Calculations on Sr4Ir4AlCdSi2 (space group I4mm) with HSE yield a calculated band gap of 0.0 eV. Calculations on inverse perovskite OPbSr₃ (under biaxial strain of -2% in the (110) plane) with AM05 yield a frequency of the lowest Γ-point optical mode (negative values denote imaginary frequencies) of 67.98 1/cm. With HSE, we obtain for CdSSe₂TeZn₃ (space group P1) (uniaxially strained by -0.8% along [001]) a calculated Eg^dir of 2.020 eV. With PET-OMat-S (machine-learned potential), we obtain for CsRbSeZn (space group F4̄3m) a G_Hill of 6.49 GPa, a VRH-averaged elastic modulus E of 16.69 GPa, an elastic stiffness coefficient c11 of 22.35 GPa, an elastic stiffness coefficient c12 of 6.96 GPa, an elastic stiffness coefficient c13 of 9.66 GPa and an elastic stiffness coefficient c33 of 19.68 GPa. Calculations on In₂NV₂ (space group R3̄m) with r²SCAN yield an enthalpy of formation of -0.5 eV/atom. Calculations on Cd2HgSTe2 (space group Imm2) with LDA (remark: without LO-TO splitting) yield a highest-frequency Γ mode without LO–TO splitting of 244 1/cm. With r²SCAN, we obtain for AsCa₄OP (space group I4mm) an enthalpy of formation of -1.9 eV/atom. With LDA, we obtain for CoPRh (space group P4/nmm) a mean atomic volume of 11 Å3/atom. Calculations on Bi₂MgNi₂Y (space group P3̄m1) with LDA yield an average DOS within approximately ±0.2 eV of the Fermi level of 0.450 states/eV per atom. Calculations on GeSi₃Ti₂ (space group Cm) with r²SCAN yield a ρ_calc of 4.839 g cm⁻³, an average nearest-neighbor distance of 2.648 Å, an a of 9.126 Å, a length of lattice vector b of 2.985 Å, a lattice parameter c of 6.868 Å and a conventional unit cell angle β of 112.1 deg. Calculations on AlGaN₂ (space group P3m1) (under biaxial strain of -2.4% in the (101̄0) plane) with GGA-PBEsol yield an E_strain of 16.57 meV atom⁻¹ and a mean in-plane stress σ∥ (positive = tensile) of -9.914 GPa. With HSE12s, we obtain for Al4RhNi (space group I422) a calculated band gap of 0.0 eV. With LDA, we obtain for AlCu₂Sn₃ (space group Fmm2) (uniaxially strained by -3.6% along [010]) a mean atomic volume of 18 Å3/atom. With GGA-PBEsol, we obtain for GaGeRu₂ (space group P4/mmm) (remark: without LO-TO splitting) a highest-frequency Γ mode without LO–TO splitting of 245 1/cm. Calculations on Ag₂AuNi₅ (space group Fmm2) with HISS yield a net spin moment of 0.6 μ_B/atom. With GGA-PBEsol, we obtain for Au₄CaSb (space group F4̄3m) a calculated band gap of 0.0 eV. Calculations on ScZnAg2 (space group P4mm) with LDA yield a mean atomic volume of 17 Å3/atom. With GGA-PBEsol, we obtain for BaMgAsBr (space group P4/nmm) a hole effective mass (harmonic mean over directions) of 0.995 m0, a G_Hill of 17.95 GPa, a VRH-averaged elastic modulus E of 45.87 GPa, an elastic stiffness coefficient c11 of 61.92 GPa and an elastic stiffness coefficient c12 of 25.18 GPa. With SevenNet-l3i5 (machine-learned potential), we obtain for B₄NbTi₃ (space group Cm) a G_Hill of 132.6 GPa, a VRH-averaged elastic modulus E of 328.5 GPa, a highest phonon frequency at q = 0 for the cell used in the calculation of 627.8 1/cm, a mixing enthalpy with respect to Cmcm NbB and Cmcm TiB of -6.274 meV atom⁻¹, a Poisson's ratio (Voigt–Reuss–Hill average) of 0.239 and a longitudinal sound velocity vl (polycrystalline) of 8.506 km s⁻¹. Calculations on S₂Te₂TiW (space group P6̄m2) (uniaxially strained by +1% along [112̄0]) with optB88-vdW yield a largest on-site spin moment of 0.174 μB. With HSE12s, we obtain for HfPd₆Sn (space group Fm3̄m) an average DOS within approximately ±0.4 eV of the Fermi level of 0.165 states/eV per atom. Calculations on Pd₂Pt₂SSeTe₆ (space group Cm) with HSE06+D3(BJ) yield a calculated band gap of 0.0 eV. Calculations on LaHf2Zn3In6 (space group C2/m) with r2SCAN+D3(BJ)-ATM+SOC yield an enthalpy of formation of -0.3 eV/atom. Calculations on BBe₂F₂FrO₃ (space group R32) with rSCAN (remark: doubtful: it includes the strain energy of another functional's geometry) yield an enthalpy of formation of -3.1 eV/atom. With GGA-PBEsol, we obtain for K2HfTeO6 (space group Fm-3m) (+1.2% uniaxial strain along [001]) an E_strain of 1.965 meV atom⁻¹ and a uniaxial stress σ (positive in tension) of 4.008 GPa. With GGA-PBEsol, we obtain for AsBSi₂ (space group I4̄2d) (under biaxial strain of -1.5% in the (001) plane) (remark: without LO-TO splitting) a highest-frequency Γ mode without LO–TO splitting of 765 1/cm. With HSE, we obtain for ε-FeSi (space group P213) a calculated band gap of 1.5 eV. Measurements on FeSi (P213) find a band gap of 0.05 eV (B20, at low temperature, approximate). With sX-LDA, we obtain for NiAs-type BaO (space group P6₃/mmc) (under biaxial strain of -1% in the (112̄0) plane) a calculated Eg^dir of 3.537 eV, an E_strain of 2.193 meV atom⁻¹ and a mean in-plane stress σ∥ (positive = tensile) of -1.548 GPa. Measurements on unstrained BaO (NaCl type, Fm-3m) find a smallest direct gap of 3.98 eV (single crystal, 2 K, direct gap at X point). Calculations on I₆K₃Y (space group R3̄) with GGA-PBEsol yield a B0 of 11 GPa. Calculations on Cu₂HfY (space group P4/mmm) with SevenNet-0 (machine-learned potential) yield an enthalpy of formation of -0.2 eV/atom. Calculations on Ca₆O₈Sn (space group Fm3̄m) with r²SCAN yield a hole effective mass (harmonic mean over directions) of 1.162 m0. Calculations on BaAl2ZrO6 (space group P-3m1) with r²SCAN yield a ρ_calc of 4.914 g cm⁻³, an average nearest-neighbor distance of 1.938 Å, an a of 3.538 Å, a lattice parameter c of 11.80 Å and a mean distance d_avg of the 6 nearest atoms from the Ba site of 2.593 Å.